First-principles data

| Formula | Functional | Remark | Mo-O bond length within the adsorbate [Å] |
|---|---|---|---|
| surface-bound Mo(NH2)(CO)4 on (001)-oriented, Mo/N-terminated beta-phase Mo2N | rev-vdW-DF2 | a ligand is bound by another atom than usual | 2.26 |